Simulation summary

1. Cu2SiSeS2 (Imm2): r²SCAN shifted to the HSE06 gap index of refraction for a-polarized light (589 nm) 2.99, refractive index along the b axis at 589 nm 2.97, refractive index along the c axis at 589 nm 3.24
2. MgCu2I4 (P-42m, No. 111): r²SCAN+rVV10 shifted to the HSE06 gap real part of the refractive index at 589 nm with the electric field perpendicular to c 2.19, refractive index along the c axis at 589 nm 2.16
3. Al2Sr2O5 (Ima2, No. 46): r²SCAN shifted to the HSE06 gap index of refraction for a-polarized light (589 nm) 1.81, refractive index along the b axis at 589 nm 1.79, refractive index along the c axis at 589 nm 1.78
4. Li2Ba2US5 (C2/m): r²SCAN shifted to the HSE06 gap index of refraction at 589 nm along a principal axis tilted 22° from a 2.18, n (λ = 589 nm, E at 50° to c) 2.30, refractive index along the b axis at 589 nm 2.49
5. CoRaO2Br (Cmcm, No. 63): r²SCAN+U shifted to the HSE06 gap index of refraction for a-polarized light (589 nm) 1.93, refractive index along the b axis at 589 nm 1.73, refractive index along the c axis at 589 nm 2.01
6. SnFeLi4O6 (C2, No. 5): r²SCAN+U shifted to the HSE06 gap n (λ = 589 nm, E at 43° to c) 1.77, refractive index along the b axis at 589 nm 2.00, index of refraction at 589 nm along a principal axis tilted 24° from a 2.51
7. LaEu3V4O16 (C222): r²SCAN shifted to the HSE06 gap index of refraction for a-polarized light (589 nm) 2.12, refractive index along the b axis at 589 nm 1.93, refractive index along the c axis at 589 nm 1.94
8. stannite Cu2MnSnS4 (I-42m): r²SCAN shifted to the HSE06 gap real part of the refractive index at 589 nm with the electric field perpendicular to c 2.89, refractive index along the c axis at 589 nm 3.10
9. BiYO4 (P2_1/c, No. 14): r²SCAN shifted to the HSE06 gap n (λ = 589 nm, E at 39° to c) 2.34, refractive index along the b axis at 589 nm 2.35, index of refraction at 589 nm along a principal axis tilted 46° from a 2.45
10. TiNa2Se3 (C2/m, No. 12): r²SCAN shifted to the HSE06 gap index of refraction at 589 nm along a principal axis tilted 9° from a 4.20, refractive index n for 589 nm light polarised almost normal to the a–b plane 3.53, refractive index along the b axis at 589 nm 4.23
11. ZnNaO (C2/m, No. 12): r²SCAN shifted to the HSE06 gap refractive index along the b axis at 589 nm 1.81, refractive index along a* (λ = 589 nm) 2.00, refractive index along the c axis at 589 nm 2.27
12. Tl2AsCl5 (I4mm, No. 107): r²SCAN shifted to the HSE06 gap + SOC real part of the refractive index at 589 nm with the electric field perpendicular to c 2.26, refractive index along the c axis at 589 nm 2.08
13. C12H9ClN2S (P-1, No. 2): r²SCAN+rVV10 shifted to the HSE06 gap principal refractive index at 589 nm (28° from b) 1.57, index of refraction at 589 nm along a principal axis tilted 19° from a 1.97, n (λ = 589 nm, E at 36° to c) 2.29
14. C12H19Cl2N3OPd (P-1): r²SCAN+rVV10 shifted to the HSE06 gap n (λ = 589 nm, E at 43° to c) 1.67, principal refractive index at 589 nm (4° from b) 1.71, index of refraction at 589 nm along a principal axis tilted 47° from a 1.78
15. Mg2NbBO6 (Pnma): r²SCAN shifted to the HSE06 gap index of refraction for a-polarized light (589 nm) 1.89, refractive index along the b axis at 589 nm 1.98, refractive index along the c axis at 589 nm 1.92
16. Cs4OI2 (I4/mmm, No. 139): r²SCAN+rVV10 shifted to the HSE06 gap real part of the refractive index at 589 nm with the electric field perpendicular to c 1.76, refractive index along the c axis at 589 nm 1.82